Calculated properties

r2SCAN+rVV10 run on TiCoIrCu in P4222, No. 93, on the lattice of TiCoIrAl (remark: doubtful) finished: near-Fermi-level density of states (DOS, window half-width ≈ 0.4 eV) = 0.699 states/eV per atom, spin polarization near the Fermi level = -40.20 %, maximum site-projected spin moment = 1.707 μB
HSE06 hybrid DFT run on Nb4W2Si3Ge in Imma, No. 74 finished: near-Fermi-level density of states (DOS, window half-width ≈ 0.4 eV) = 0.457 states/eV per atom
vdW-DF run on BaIrAlO6 in P312, No. 149 finished: near-Fermi-level density of states (DOS, window half-width ≈ 0.4 eV) = 0.611 states/eV per atom
r2SCAN+D3(BJ) run on Sn5S6Te4 in P3m1, -1.6% biaxial strain in the (0001) plane finished: near-Fermi-level density of states (DOS, window half-width ≈ 0.4 eV) = 0.285 states/eV per atom, average in-plane normal stress (+ tensile, − compressive) = -1.852 GPa
r2SCAN+D3(BJ) run on Ti4Ta4TeSe3 in I4mm, No. 107, on the lattice of Hf4Ta4TeSe3 finished: near-Fermi-level density of states (DOS, window half-width ≈ 0.4 eV) = 0.676 states/eV per atom, shear modulus (VRH average) = 34.40 GPa, Hill-averaged Young's modulus = 79.47 GPa, second-order elastic constant C13 = 7.81 GPa, second-order elastic constant C44 = 20.51 GPa, v_t (polycrystal) = 2.003 km/s
DFT (PBEsol) run on MnIrPt6 in I4/mmm, No. 139 finished: near-Fermi-level density of states (DOS, window half-width ≈ 0.4 eV) = 1.053 states/eV per atom, maximum site-projected spin moment = 3.935 μB
vdW-DF2 run on Nb5Si3 in I4/mcm, No. 140 finished: near-Fermi-level density of states (DOS, window half-width ≈ 0.4 eV) = 0.438 states/eV per atom
DFT (PBEsol) run on Ba2InTe4 in P21/m, No. 11, +3% biaxial strain in the (001) plane finished: near-Fermi-level density of states (DOS, window half-width ≈ 0.4 eV) = 0.105 states/eV per atom, E_strained − E_unstrained = 9.800 meV atom⁻¹, average in-plane normal stress (+ tensile, − compressive) = 1.428 GPa
r2SCAN+SOC run on Ir4Pt6Ni2CuAu3 in P1, No. 1, at 6 GPa finished: near-Fermi-level density of states (DOS, window half-width ≈ 0.4 eV) = 1.012 states/eV per atom
v2-sregTM run on Cr7S8 in C2/m, No. 12 (remark: not the ground state) finished: near-Fermi-level density of states (DOS, window half-width ≈ 0.4 eV) = 0.601 states/eV per atom, spin polarization near the Fermi level = -6.26 %, maximum site-projected spin moment = 2.678 μB
GAM run on Ba4Li8SnBiAs6 in I-42m, No. 121 finished: near-Fermi-level density of states (DOS, window half-width ≈ 0.4 eV) = 0.438 states/eV per atom
optB88-vdW run on Ni2GaSnAl in Cm, No. 8 finished: near-Fermi-level density of states (DOS, window half-width ≈ 0.4 eV) = 0.265 states/eV per atom
revTPSS run on Ta2CrFe in P42/mmc, No. 131 finished: near-Fermi-level density of states (DOS, window half-width ≈ 0.4 eV) = 0.715 states/eV per atom, spin polarization near the Fermi level = 22.26 %, maximum site-projected spin moment = 0.657 μB
DFT (PBEsol) run on CoPt4Ni8 in C2/m, No. 12 finished: near-Fermi-level density of states (DOS, window half-width ≈ 0.4 eV) = 1.432 states/eV per atom, spin polarization near the Fermi level = -49.51 %, maximum site-projected spin moment = 1.802 μB
HSEsol run on HfV2N3 in P21/m, No. 11, on the lattice of HfTi2N3 finished: near-Fermi-level density of states (DOS, window half-width ≈ 0.4 eV) = 0.167 states/eV per atom
vdW-DF-cx+SOC run on PuAl3 in Pm-3m, +3% biaxial strain in the (001) plane finished: near-Fermi-level density of states (DOS, window half-width ≈ 0.4 eV) = 1.141 states/eV per atom, maximum site-projected spin moment = 4.669 μB, largest orbital moment magnitude on any atom = 1.966 μB
HSE06 hybrid DFT run on MgCu7S5Se3 in P3m1, No. 156, +1% biaxial strain in the (0001) plane finished: near-Fermi-level density of states (DOS, window half-width ≈ 0.4 eV) = 0.613 states/eV per atom
DFT-LDA run on NaLaNiCuAs2 in P-6m2, No. 187, -1.6% biaxial strain in the (0001) plane finished: near-Fermi-level density of states (DOS, window half-width ≈ 0.4 eV) = 0.512 states/eV per atom
r2SCAN meta-GGA run on HfV in Pm-3m, No. 221, spins up-up-down-down finished: near-Fermi-level density of states (DOS, window half-width ≈ 0.4 eV) = 0.590 states/eV per atom, maximum site-projected spin moment = 2.241 μB
DFT (PBEsol) run on WPt2Al4 in R-3m finished: near-Fermi-level density of states (DOS, window half-width ≈ 0.4 eV) = 0.617 states/eV per atom, shear modulus (VRH average) = 73.15 GPa, Hill-averaged Young's modulus = 192.1 GPa, second-order elastic constant C11 = 275.8 GPa, second-order elastic constant C12 = 124.7 GPa, second-order elastic constant C13 = 113.1 GPa
DFT (PBEsol) run on Ni3AuSn2 in P63/mmc, No. 194, +0.75% biaxial strain in the (0001) plane finished: near-Fermi-level density of states (DOS, window half-width ≈ 0.4 eV) = 0.536 states/eV per atom, E_strained − E_unstrained = 1.598 meV atom⁻¹, average in-plane normal stress (+ tensile, − compressive) = 2.124 GPa
DFT (PBEsol) run on Ti3VAl2N2 in P-3m1, No. 164, P-3m1 order with 17% unlike pairs finished: near-Fermi-level density of states (DOS, window half-width ≈ 0.4 eV) = 0.496 states/eV per atom, relative energy E_rel (reference: P3m1 ordering) = 0.108 meV atom⁻¹
DFT (PBEsol) run on ZrMoSn2S8 in C2/m finished: near-Fermi-level density of states (DOS, window half-width ≈ 0.4 eV) = 0.456 states/eV per atom
SOGGA run on Mn6S4SeTe in Cm, No. 8, +1.5% uniaxial strain along [001] (remark: not the ground state) finished: near-Fermi-level density of states (DOS, window half-width ≈ 0.4 eV) = 0.425 states/eV per atom, spin polarization near the Fermi level = -62.13 %, maximum site-projected spin moment = 4.399 μB
DFT (PBEsol) run on SnNi2SeS2 in C2/m, No. 12 finished: near-Fermi-level density of states (DOS, window half-width ≈ 0.4 eV) = 0.539 states/eV per atom
DFT (PBEsol) run on Ba2Nb5O9 in P4/mmm, No. 123, +1% biaxial strain in the (001) plane finished: near-Fermi-level density of states (DOS, window half-width ≈ 0.4 eV) = 0.211 states/eV per atom, E_strained − E_unstrained = 3.562 meV atom⁻¹, average in-plane normal stress (+ tensile, − compressive) = 4.273 GPa
DFT (PBEsol) run on CrPtPdNi in P2/m, No. 10, -1.6% biaxial strain in the (010) plane finished: near-Fermi-level density of states (DOS, window half-width ≈ 0.4 eV) = 1.207 states/eV per atom, maximum site-projected spin moment = 2.776 μB, E_strained − E_unstrained = 8.191 meV atom⁻¹, average in-plane normal stress (+ tensile, − compressive) = -6.058 GPa
optB86b-vdW run on Sr2Ni2SnSi3 in Cm, +1.5% uniaxial strain along [100] finished: near-Fermi-level density of states (DOS, window half-width ≈ 0.4 eV) = 0.467 states/eV per atom
DFT (PBEsol) run on PdNi3 in Imm2, No. 44, spins ferromagnetic finished: near-Fermi-level density of states (DOS, window half-width ≈ 0.4 eV) = 1.657 states/eV per atom, spin polarization near the Fermi level = -65.98 %, maximum site-projected spin moment = 0.688 μB
DFT (PBEsol) run on Ru6In5Sn in Cmmm, No. 65, -2% biaxial strain in the (001) plane finished: near-Fermi-level density of states (DOS, window half-width ≈ 0.4 eV) = 0.934 states/eV per atom, E_strained − E_unstrained = 10.25 meV atom⁻¹, average in-plane normal stress (+ tensile, − compressive) = -5.082 GPa
DFT (PBEsol) run on Hf4Ta4MnRu7 in P-43m, No. 215 finished: near-Fermi-level density of states (DOS, window half-width ≈ 0.4 eV) = 0.827 states/eV per atom, shear modulus (VRH average) = 82.78 GPa, Hill-averaged Young's modulus = 222.8 GPa, second-order elastic constant C11 = 345.8 GPa, second-order elastic constant C12 = 187.9 GPa, second-order elastic constant C44 = 85.41 GPa
DFT-LDA run on MgMnCu4Zn2 in P4/mmm, No. 123 finished: near-Fermi-level density of states (DOS, window half-width ≈ 0.4 eV) = 0.378 states/eV per atom, maximum site-projected spin moment = 3.506 μB